Computed values

gold sulfide (AuS) (space group C2/m), without spin polarization by r²SCAN+rVV10 -> average volume per atom 20.9 Å3/atom
iron carbide (Fe6C) (space group P-3m1) by DFT (r2SCAN) -> ΔE_f 0.16 eV/atom